First-principles data

We ran HSE06+D3(BJ) on a sheet of VOBr2 (Immm) (2 layers) and found that its maximum site-projected spin moment is 0.903 Bohr magnetons.